DFT results

| compound | system | method | remark | result |
|---|---|---|---|---|
| the aqueous cleavage of the Si-Si bond of Si(SiH3)F2-SiH3 (a cluster model of silicon) by water (helped by HF) | 3 further explicit waters, etchant at 1 mol/L, an alternative to the lowest path found, associative path | DLPNO-CCSD(T)/CBS//B3LYP-D4 plus ωB97M-V/SMD solvation | this method missed its lab check | Gibbs energy of activation at 25 °C taken as the largest increase from the reactants or any preceding minimum 115.4 kJ mol⁻¹ |
| aqueous cleavage of the Sn-O bond of Sn(CH3)(OH)2-OSn(OH)2CH3 (a cluster model of a tin-oxo resist) by HF2⁻ with NH4⁺ | 3 extra explicit H2O, [preassociated etchant] = 1 M, via initial coordination of the entering group to the metal | PBE0-D3(BJ)/SMD//B3LYP-D4 | this method missed its lab check; the metal has fewer neighbors than in many solids, so may react far more easily than its film; the metal may hold too few waters; ωB97M-V's barriers on metals are below measured ones; forms with a further bridge, which can be much lower, were left out | Gibbs energy of activation at 25 °C taken as the largest increase from the reactants or any preceding minimum 40.2 kJ mol⁻¹; decadic logarithm of the Eyring–Polanyi rate per bond in s⁻¹ at 25 °C with the pre-formed etchant complex at 1 mol dm⁻³ 5.7 |
| H2O2-induced oxidation in water of the In–Sb linkage in an In(OH)2(H2O)–SbH2 cluster representing InSb | pathway other than the lowest located, oxidation via two or more elementary steps, 3 additional waters treated explicitly, 1 molar etchant | ωB97M-V/C-PCM//B3LYP-D4 | this method missed its lab check; probably too high, as this functional overestimates saddles with a long O-O bond; the metal has fewer neighbors than in many solids, so may react far more easily than its film; the metal may hold too few waters; ωB97M-V's barriers on metals are below measured ones | Gibbs energy of activation at 25 °C taken as the largest increase from the reactants or any preceding minimum 135.5 kJ mol⁻¹ |
| aqueous oxidation of the Si-Si bond of Si(GeH3)(SiH3)(OH)-SiH3 (a cluster model of SiGe) by peracetic acid | pathway other than the lowest located, oxidation via two or more elementary steps, 3 additional waters treated explicitly, 1 molar etchant | ωB97M-V/C-PCM//B3LYP-D4 | this method missed its lab check | Gibbs energy of activation at 25 °C taken as the largest increase from the reactants or any preceding minimum 104.7 kJ mol⁻¹ |
| Si–N bond cleavage by HF at Si(OH)2-NH in the Si(OH)2NH(SiH2NH)3 ring (silicon nitride cluster model) in aqueous solution | with 3 extra explicit water molecules and 1 M etchant, via an associative route | ωB97M-V/C-PCM//B3LYP-D4 | this method missed its lab check; ωB97M-V's Si-N barriers are far below those from measured etch rates | Gibbs energy of activation at 25 °C taken as the largest increase from the reactants or any preceding minimum 52.2 kJ mol⁻¹; log10 of the reaction rate per bond in 1/s from the Eyring equation at 25 °C with 1 M etchant 3.6 |
| Si–O bond cleavage in Si(OH)3-OSiF3 (a cluster model of SiO2) by HF2⁻ in aqueous solution | with 3 extra explicit water molecules and 1 M etchant, via an associative route | LC-ωPBE-D3(BJ)/SMD//B3LYP-D4 | this method missed its lab check | Gibbs energy of activation at 25 °C taken as the largest increase from the reactants or any preceding minimum 37.0 kJ mol⁻¹; log10 of the reaction rate per bond in 1/s from the Eyring equation at 25 °C with 1 M etchant 6.3 |
| cleavage of the Si–N bond in the silicon nitride model cluster Si(NH2)2(OH)-NHSiH3 by aqueous OH⁻ in the presence of N(CH3)4⁺ | with 3 extra waters treated explicitly, 1 mol L⁻¹ preassembled etchant, via an associative path other than the lowest path identified | r2SCAN-D4/SMD//B3LYP-D4 | this method missed its lab check; ωB97M-V's Si-N barriers are far below those from measured etch rates | Gibbs energy of activation at 25 °C taken as the largest increase from the reactants or any preceding minimum 62.2 kJ mol⁻¹ |
| Si–Si bond cleavage in the SiGe cluster model SiH2(OH)-Si(SiH3)2GeH3 by HF2⁻ in aqueous solution | explicit solvation by 3 further H2O, 1 mol dm⁻³ etchant, associative mechanism as an alternative to the lowest route found | ωB97M-V/SMD//B3LYP-D4 | this method missed its lab check; rough, as a constrained structure stands in for a saddle | Gibbs energy of activation at 25 °C taken as the largest increase from the reactants or any preceding minimum 80.4 kJ mol⁻¹ |
| the aqueous cleavage of the Zn-O bond of Zn(OH)(H2O)2-OSn(OH)3 (a cluster model of an oxide of In, Ga, Zn or Sn, such as IGZO or ITO) by water | 3 further explicit waters, in pure water, hydrolysis | r2SCAN-D4/SMD//B3LYP-D4 | this method missed its lab check; the metal has fewer neighbors than in many solids, so may react far more easily than its film; the metal may hold too few waters; ωB97M-V's barriers on metals are below measured ones; forms with a further bridge, which can be much lower, were left out | Gibbs energy of activation at 25 °C taken as the largest increase from the reactants or any preceding minimum 23.6 kJ mol⁻¹; log10 of the per-bond transition state theory rate in s⁻¹ at 25 °C in pure H2O 8.7 |
| Zr(OH)3-OSi(OH)3 + OH⁻ reaction in water (Zr–O bond breaking, Zr silicate cluster model) | 3 additional explicit water molecules, 1 M etchant, hydrolysis | ωB97M-V/SMD//B3LYP-D4 | this method missed its lab check; the metal has fewer neighbors than in many solids, so may react far more easily than its film; the metal may hold too few waters; ωB97M-V's barriers on metals are below measured ones; forms with a further bridge, which can be much lower, were left out | Gibbs energy of activation at 25 °C taken as the largest increase from the reactants or any preceding minimum 47.9 kJ mol⁻¹; log10 of the reaction rate per bond in 1/s from the Eyring equation at 25 °C with 1 M etchant 4.4 |
| aqueous cleavage of the Ge-Ge bond of GeH3-GeH3 (a cluster model of germanium) by HF2⁻ | adduct-free direct alternative to the lowest reaction path identified, at 1 M etchant with 3 more explicit waters | LC-ωPBE-D3(BJ)/SMD//B3LYP-D4 | this method missed its lab check; rough, as a constrained structure stands in for a saddle; ωB97M-V's barriers for Ge and SiGe are far above those from measured etch rates | Gibbs energy of activation at 25 °C taken as the largest increase from the reactants or any preceding minimum 166.1 kJ mol⁻¹ |
| cleavage of the Ga–O bond by aqueous Cl⁻ in the Ga(OH)2(H2O)-OGa(OH)2(H2O) cluster model of Ga2O3 | microsolvated by 3 extra waters, 1 mol/L etchant, metal binds the entering ligand first | PBE0-D3(BJ)/SMD//B3LYP-D4 | this method missed its lab check; the metal has fewer neighbors than in many solids, so may react far more easily than its film; the metal may hold too few waters; ωB97M-V's barriers on metals are below measured ones; forms with a further bridge, which can be much lower, were left out | Gibbs energy of activation at 25 °C taken as the largest increase from the reactants or any preceding minimum 28.2 kJ mol⁻¹; log10 of the reaction rate per bond in 1/s from the Eyring equation at 25 °C with 1 M etchant 7.9 |
| wet-etch step in which aqueous HF2⁻ breaks the SiH-Si bond at a Si(111)-like corner of the H-capped Si10 cage | with 3 extra explicit water molecules and 1 M etchant, via an associative route | LC-ωPBE-D3(BJ)/SMD//B3LYP-D4 | this method missed its lab check; a lower path may exist | Gibbs energy of activation at 25 °C taken as the largest increase from the reactants or any preceding minimum 138.2 kJ mol⁻¹; log10 of the reaction rate per bond in 1/s from the Eyring equation at 25 °C with 1 M etchant -11.4 |
| the aqueous cleavage of the Ge-Si bond of Ge(SiH3)(OH)2-SiH3 (a cluster model of SiGe) by HF2⁻ | 1 further explicit water, etchant at 1 mol/L, associative path | r2SCAN-D4/SMD//B3LYP-D4 | this method missed its lab check; rough, as its top isn't a saddle; with so few waters the separated reactants lie too high, so the etchant seems too reactive; ωB97M-V's barriers for Ge and SiGe are far above those from measured etch rates | Gibbs energy of activation at 25 °C taken as the largest increase from the reactants or any preceding minimum 127.1 kJ mol⁻¹; log10 of the reaction rate per bond in 1/s from the Eyring equation at 25 °C with 1 M etchant -9.5 |
| the aqueous cleavage of the Si-O bond of Si(OSiH3)2Cl-OSiH3 (a cluster model of SiO2) by HF | 3 further explicit waters, etchant at 1 mol/L, associative path | r2SCAN-D4/SMD//B3LYP-D4 | this method missed its lab check | Gibbs energy of activation at 25 °C taken as the largest increase from the reactants or any preceding minimum 53.7 kJ mol⁻¹; log10 of the reaction rate per bond in 1/s from the Eyring equation at 25 °C with 1 M etchant 3.4 |
| Si–O bond cleavage in Si(OSiH3)2F-OSiH3 (a cluster model of SiO2) by OH⁻ in aqueous solution | with 3 extra explicit water molecules and 1 M etchant, via an associative route | r2SCAN-D4/SMD//B3LYP-D4 | this method missed its lab check | Gibbs energy of activation at 25 °C taken as the largest increase from the reactants or any preceding minimum 43.9 kJ mol⁻¹; log10 of the reaction rate per bond in 1/s from the Eyring equation at 25 °C with 1 M etchant 5.1 |
| the aqueous cleavage of the Si-O bond of Si(CH2SiH3)(OH)2-OSiH3 (a cluster model of a low-k film or a silane's monolayer) by HF | 3 further explicit waters, etchant at 1 mol/L, associative path | LC-ωPBE-D3(BJ)/SMD//B3LYP-D4 | this method missed its lab check | Gibbs energy of activation at 25 °C taken as the largest increase from the reactants or any preceding minimum 65.1 kJ mol⁻¹; log10 of the reaction rate per bond in 1/s from the Eyring equation at 25 °C with 1 M etchant 1.4 |
| the aqueous cleavage of the Ge-Si bond of GeH(SiH3)F-SiH3 (a cluster model of SiGe) by F⁻ | 3 further explicit waters, etchant at 1 mol/L, an alternative to the lowest path found, direct path with no adduct | LC-ωPBE-D3(BJ)/SMD//B3LYP-D4 | this method missed its lab check; rough, as a constrained structure stands in for a saddle; ωB97M-V's barriers for Ge and SiGe are far above those from measured etch rates | Gibbs energy of activation at 25 °C taken as the largest increase from the reactants or any preceding minimum 160.3 kJ mol⁻¹ |
| acid hydrolysis of the Si–N bond in the silicon nitride cluster model Si(NHSiH3)2(NH2)-NH2 by H3O⁺ in aqueous solution | with 3 extra explicit water molecules and 1 M etchant, via an associative route | LC-ωPBE-D3(BJ)/SMD//B3LYP-D4 | this method missed its lab check; the vibrations don't confirm a saddle; ωB97M-V's Si-N barriers are far below those from measured etch rates | Gibbs energy of activation at 25 °C taken as the largest increase from the reactants or any preceding minimum 25.3 kJ mol⁻¹; log10 of the reaction rate per bond in 1/s from the Eyring equation at 25 °C with 1 M etchant 8.4 |
| Ge–Ge bond rupture on H₂O attack in aqueous medium (germanium represented by the cluster GeH2(OH)–GeH3) | neat H₂O, direct path not via an adduct, 3 added explicit H₂O | PBE0-D3(BJ)/SMD//B3LYP-D4 | this method missed its lab check; ωB97M-V's barriers for Ge and SiGe are far above those from measured etch rates | Gibbs energy of activation at 25 °C taken as the largest increase from the reactants or any preceding minimum 143.1 kJ mol⁻¹; log10 of the per-bond transition state theory rate in s⁻¹ at 25 °C in pure H2O -12.3 |
| aqueous cleavage of the Si-Si bond of SiH2(OH)-SiH2CH3 (a cluster model of carbon-doped silicon) by OH⁻ | with 3 extra explicit water molecules and 1 M etchant, via an associative route | ωB97M-V/SMD//B3LYP-D4 | this method missed its lab check | Gibbs energy of activation at 25 °C taken as the largest increase from the reactants or any preceding minimum 54.9 kJ mol⁻¹; log10 of the reaction rate per bond in 1/s from the Eyring equation at 25 °C with 1 M etchant 3.2; per-bond log_10(k_TST/L mol⁻¹ s⁻¹) at 25 °C in the dilute limit 4.9 |
| wet-etch reaction in which aqueous NH2O⁻ breaks the Si-Si bond of silicon modeled as a Si(OH)3-SiH3 cluster | with 3 extra explicit water molecules and 1 M etchant, via an associative route | PBE0-D3(BJ)/SMD//B3LYP-D4 | this method missed its lab check; B3LYP-D4 and ωB97M-V disagree, so the saddle may be misplaced | Gibbs energy of activation at 25 °C taken as the largest increase from the reactants or any preceding minimum 54.2 kJ mol⁻¹; log10 of the reaction rate per bond in 1/s from the Eyring equation at 25 °C with 1 M etchant 3.3 |
| the aqueous cleavage of the Hf-O bond of Hf(OH)3-OAl(OH)2(H2O) (a cluster model of doped or mixed HfO2) by acid hydrolysis with H3O⁺ | 3 further explicit waters, etchant at 1 mol/L, hydrolysis | r2SCAN-D4/SMD//B3LYP-D4 | this method missed its lab check; the metal has fewer neighbors than in many solids, so may react far more easily than its film; the metal may hold too few waters; ωB97M-V's barriers on metals are below measured ones; forms with a further bridge, which can be much lower, were left out | Gibbs energy of activation at 25 °C taken as the largest increase from the reactants or any preceding minimum 42.7 kJ mol⁻¹; log10 of the reaction rate per bond in 1/s from the Eyring equation at 25 °C with 1 M etchant 5.3 |
| the aqueous cleavage of the Si-H bond of Si(OSiH3)3-H (a cluster model of silicon's native oxide) by HF2⁻ | 3 further explicit waters, etchant at 1 mol/L, associative path | ωB97M-V/C-PCM//B3LYP-D4 | this method missed its lab check | Gibbs energy of activation at 25 °C taken as the largest increase from the reactants or any preceding minimum 86.3 kJ mol⁻¹; log10 of the reaction rate per bond in 1/s from the Eyring equation at 25 °C with 1 M etchant -2.3 |